DFT results

r2SCAN+rVV10 gives BaPbRuGe$_{2}$ (I4mm) a density of states within about 0.2 eV of the Fermi level of 0.632 states/eV per atom.
MS-PBEl predicts that ScTiMn4 (F-43m) (spins parallel) has a density of states within about 0.2 eV of the Fermi level of 0.736 states/eV per atom, a spin polarisation near the Fermi level of 33.87 % and a largest spin moment on one atom of 0.928 μB.
r²SCAN gives Hf4AlC2Se (P-6m2) (-0.75% biaxial strain in the (0001) plane) a density of states within about 0.2 eV of the Fermi level of 0.179 states/eV per atom, an energy relative to the unstrained cell of 1.956 meV/atom and a mean in-plane stress, positive in tension of -2.630 GPa.
GGA-PBEsol predicts that Ti$_{6}$RuCu (I4/mmm) (remark: doubtful: the average over energy may be far from the value at the Fermi level itself, and can even change the other way) has a density of states within about 0.2 eV of the Fermi level of 0.985 states/eV per atom.
MS-B86bl gives NbPtS$_{4}$ (P2/m) a density of states within about 0.2 eV of the Fermi level of 0.593 states/eV per atom.
GGA-PBEsol predicts that Sr$_{2}$RuFeO$_{6}$ (C2/m) has a density of states within about 0.2 eV of the Fermi level of 0.482 states/eV per atom, a spin polarisation near the Fermi level of 27.45 % and a largest spin moment on one atom of 2.792 μB.
optPBE-vdW predicts that Zr4WMn5 (P4/mmm) (on the lattice of Ti4WMn5) has a density of states within about 0.2 eV of the Fermi level of 0.802 states/eV per atom, a spin polarisation near the Fermi level of -12.38 % and a largest spin moment on one atom of 0.295 μB.
r²SCAN gives Ba2PtNiO6 (Fm-3m) a density of states within about 0.2 eV of the Fermi level of 0.432 states/eV per atom, a spin polarisation near the Fermi level of -99.03 %, a shear modulus (Hill average) of 67.99 GPa, a Young's modulus (Hill average) of 175.8 GPa, an elastic constant C11 of 207.0 GPa and an elastic constant C12 of 108.2 GPa.
vdW-DF2 predicts that Au2CuPbTe4 (I-42m) has a density of states within about 0.2 eV of the Fermi level of 0.574 states/eV per atom.
r²SCAN gives HfZr$_{4}$Zn (P4/mmm) a density of states within about 0.2 eV of the Fermi level of 1.236 states/eV per atom.
r2SCAN-L gives YSc$_{2}$AlC (P4/mmm) a density of states within about 0.2 eV of the Fermi level of 0.213 states/eV per atom.
BEEF-vdW gives HgIrBa<sub>2</sub>N (P4/mmm) a density of states within about 0.2 eV of the Fermi level of 0.535 states/eV per atom.
vdW-DF2 predicts that BaBiS3 (P-1) has a density of states within about 0.2 eV of the Fermi level of 0.189 states/eV per atom.
rVV10 predicts that carbon ditelluride (P-3m1) has a density of states within about 0.2 eV of the Fermi level of 0.698 states/eV per atom, a mean Fermi velocity of 6.139 10⁵ m/s and an energy relative to the Ibam structure of 264.9 meV/atom.
r²SCAN predicts that rock-salt zirconium monosulfide (Fm-3m) (remark: doubtful) has a density of states within about 0.2 eV of the Fermi level of 0.678 states/eV per atom.
HSE12 predicts that Rh$_{2}$Sn$_{3}$Pb (Fmm2) has a density of states within about 0.2 eV of the Fermi level of 0.290 states/eV per atom.